InSiTe3 (#162)
functional: r2SCAN with independent particles and HSE06's gap
limiting solar efficiency of a film 50 nm thick: 10.2 %

KCuTiTe3 (#20)
functional: r2SCAN with independent particles and HSE06's gap
limiting solar efficiency of a film 50 nm thick: 16.6 %

Cs2PdBr4Cl2 (#139)
functional: an independent-particle absorption spectrum (r2SCAN+rVV10, shifted to HSE06's gap)
limiting solar efficiency of a film 50 nm thick: 8.0 %
birefringence at 589 nm: 0.659
refractive index at 589 nm: 2.73
theoretical height of the onset of absorption above the band gap: 0.79 eV

CsK4LiSb2 (#194)
functional: an independent-particle absorption spectrum (r2SCAN+rVV10, shifted to HSE06's gap)
limiting solar efficiency of a film 50 nm thick: 15.3 %
birefringence at 589 nm: 0.566
refractive index at 589 nm: 3.22
theoretical height of the onset of absorption above the band gap: 0.21 eV

SbPSe3 (Cc)
functional: an independent-particle absorption spectrum (r2SCAN+rVV10, shifted to HSE06's gap)
limiting solar efficiency of a film 50 nm thick: 13.2 %
birefringence at 589 nm: 0.850
refractive index at 589 nm: 4.31
theoretical height of the onset of absorption above the band gap: 0.53 eV

CsInBr2Cl (#139)
functional: an independent-particle absorption spectrum (r2SCAN+rVV10, shifted to HSE06's gap)
limiting solar efficiency of a film 50 nm thick: 9.5 %
birefringence at 589 nm: 0.598
refractive index at 589 nm: 4.69
theoretical height of the onset of absorption above the band gap: 0.75 eV

Sn2P2Se6 (P21/c)
functional: an independent-particle absorption spectrum (r2SCAN+rVV10, shifted to HSE06's gap)
limiting solar efficiency of a film 50 nm thick: 11.2 %
birefringence at 589 nm: 0.257
refractive index at 589 nm: 3.81
theoretical height of the onset of absorption above the band gap: 0.29 eV

Rb2Na2BaP2 (#166)
functional: an independent-particle absorption spectrum (r2SCAN+rVV10, shifted to HSE06's gap)
limiting solar efficiency of a film 50 nm thick: 17.2 %
birefringence at 589 nm: 0.399
refractive index at 589 nm: 2.73
theoretical height of the onset of absorption above the band gap: 0.16 eV